Calculated properties

1. intermetallic PdCu₃ (P6₃/mmc, hexagonal), neutral Cu vacancy defect, in the palladium-rich limit, using a cell of 24 atoms: mBEEF (remark: doubtful: it includes the strain energy of another functional's geometry) E_f 0.99 eV
2. FeAl (Pm-3m): PBEsol (remark: doubtful) total spin magnetic moment of the cell 10.65 μB
3. La4AgAl (P4/mmm): MACE-MPA-0 (machine-learned potential) C44 17.77 GPa, polycrystalline Poisson's ratio ν (Hill average) 0.343, longitudinal sound velocity vl (polycrystalline) 2.884 km/s, S-wave velocity of the polycrystalline material 1.410 km/s, Debye temperature from elastic wave velocities 150.2 K
4. Zn₃Cd₃TeS₃Se₂ (Cm, monoclinic), neutral Cd vacancy defect (next to 1 S and 3 Se), pure-element reservoirs, 36-atom supercell: HSE06 (remark: doubtful: it includes the strain energy of another functional's geometry) E_f 4.24 eV